First-principles data

When the Si-Si bond of SiH(OH)-Si on an edge of an H-terminated ten-atom silicon cluster (a (100) surface model), oxidized by H2O2 in the presence of NH3 in water (3 further explicit waters, etchant at 1 mol/L, its parts already together, multistep oxidation) is calculated with ωB97M-V/C-PCM//B3LYP-D4 (remark: this method missed its lab check), the ΔGRC relative to isolated reactants (T = 25 °C) is 21.6 kJ/mol, the Gibbs energy of activation Δ‡G for TS1 measured from the isolated reactants (formation of the Si-O bond, 25 °C) is 56.2 kJ/mol, the Gibbs free energy of the intermediate (adduct) relative to the separated reactants at 25 °C is 39.3 kJ/mol, the relative Gibbs energy of TS2 at 25 °C (forming Si-O, breaking Si-Si and O-O, transferring H, separated reactants = 0) is 41.7 kJ/mol and the Gibbs free energy of the product complex relative to the separated reactants at 25 °C is -479.5 kJ/mol.
When the rupture of the Si–N linkage upon HF2⁻ attack on SiF3–NHSi(NH2)3 (a molecular model of silicon nitride) in aqueous media (3 further explicit waters, etchant at 1 mol/L, associative path) is calculated with LC-ωPBE-D3(BJ)/SMD//B3LYP-D4 (remark: this method missed its lab check), the ΔGRC relative to isolated reactants (T = 25 °C) is 21.7 kJ/mol, the Gibbs energy of activation Δ‡G for TS1 measured from the isolated reactants (formation of the Si-F bond, 25 °C) is 37.0 kJ/mol, the ΔG for forming the first intermediate, an adduct, from the separate reactants at 25 °C is -43.8 kJ/mol, the G(TS2) − ΣG(isolated reactants) for the Si–F bond-forming step at 25 °C is -10.7 kJ/mol, the Gibbs free energy of the second intermediate (adduct) relative to the separated reactants at 25 °C is -44.5 kJ/mol and the free energy of the H-transfer transition state TS3 relative to the isolated reactants at 25 °C is -23.7 kJ/mol.
When the aqueous cleavage of the Si-O bond of Si(CH3)(OH)2-OSiH3 (a cluster model of a low-k organosilicate) by acetic acid (3 further explicit waters, etchant at 1 mol/L, associative path) is calculated with LC-ωPBE-D3(BJ)/SMD//B3LYP-D4 (remark: this method missed its lab check), the ΔGRC relative to isolated reactants (T = 25 °C) is 13.5 kJ/mol, the Gibbs energy of activation for TS1 measured from the separated reactants (Si-O formation and H transfer, 25 °C) is 79.3 kJ/mol, the Gibbs free energy of the intermediate (adduct) relative to the separated reactants at 25 °C is 79.5 kJ/mol, the G_rel(TS2) at 25 °C (Si–O bond rupture, isolated reactants = 0) is 86.0 kJ/mol and the Gibbs free energy of the product complex relative to the separated reactants at 25 °C is 47.3 kJ/mol.
We ran r2SCAN-D4/SMD//B3LYP-D4 on the aqueous cleavage of the Si-N bond of Si(OH)3-NHSi(NH2)3 (a cluster model of silicon nitride) by HF (3 further explicit waters, etchant at 1 mol/L, associative path) (remark: this method missed its lab check) and found that its ΔGRC relative to isolated reactants (T = 25 °C) is -20.8 kJ/mol, its Gibbs energy of activation Δ‡G for TS1 measured from the isolated reactants (formation of the Si-F bond, 25 °C) is 27.6 kJ/mol, its Gibbs free energy of the intermediate (adduct) relative to the separated reactants at 25 °C is -14.8 kJ/mol, its G_rel(TS2) at 25 °C (Si–N bond rupture, isolated reactants = 0) is -12.5 kJ/mol and its Gibbs free energy of the product complex relative to the separated reactants at 25 °C is -42.4 kJ/mol.
When the cleavage of the Sc–N bond by aqueous HF2⁻ in the Sc(OH)F(H2O)-NHSc(OH)2(H2O) cluster model of ScN (3 further explicit waters, etchant at 1 mol/L, a path on which the metal first binds the new group) is calculated with ωB97M-V/C-PCM//B3LYP-D4 (remark: this method missed its lab check; includes the metal's uptake of water; the metal may hold too few waters; forms with a further bridge, which can be much lower, were left out), the ΔGRC relative to isolated reactants (T = 25 °C) is -107.7 kJ/mol, the Gibbs energy of activation Δ‡G for TS1 measured from the isolated reactants (formation of the Sc-F bond, 25 °C) is -78.4 kJ/mol, the free energy of intermediate 1 (bond not yet cleaved, new ligand other than water bound to the metal) at 25 °C with respect to the separated reactants is -142.5 kJ/mol, the G(TS2) − ΣG(isolated reactants) for the Sc–F bond-forming step at 25 °C is -107.0 kJ/mol, the G(INT2) − G(separated reactants) at 25 °C (bond intact, new non-aqua ligand on the metal) is -175.6 kJ/mol and the TS3 free energy vs. free reactants (H transfer with Sc-N bond rupture, 25 °C) is -113.0 kJ/mol.
When the aqueous cleavage of the Si-O bond of Si(OSiH3)2(OH)-OH (a cluster model of SiO2) by OH⁻ (3 further explicit waters, etchant at 1 mol/L, associative path) is calculated with ωB97M-V/C-PCM//B3LYP-D4 (remark: this method missed its lab check), the ΔGRC relative to isolated reactants (T = 25 °C) is -16.4 kJ/mol, the Gibbs energy of activation for TS1 measured from the separated reactants (Si-O formation and H transfer, 25 °C) is 37.0 kJ/mol, the Gibbs free energy of the intermediate (adduct) relative to the separated reactants at 25 °C is 2.3 kJ/mol, the ΔG(separated reactants → TS2) for Si–O bond cleavage with transfer of hydrogen at 25 °C is 35.6 kJ/mol and the Gibbs free energy of the product complex relative to the separated reactants at 25 °C is -15.3 kJ/mol.
When acid hydrolysis of the Ti–O bond in the TiO2 cluster model Ti(OH)3-OTi(OH)3 by aqueous H3O⁺ (3 further explicit waters, etchant at 1 mol/L, hydrolysis) is calculated with ωB97M-V/C-PCM//B3LYP-D4 (remark: this method missed its lab check; includes the metal's uptake of water; the metal may hold too few waters; forms with a further bridge, which can be much lower, were left out), the ΔGRC relative to isolated reactants (T = 25 °C) is -29.3 kJ/mol, the Gibbs energy of the activated complex for titanium–oxygen bond rupture minus that of the isolated reactants at 25 °C is 19.6 kJ/mol and the Gibbs free energy of the product complex relative to the separated reactants at 25 °C is -7.4 kJ/mol.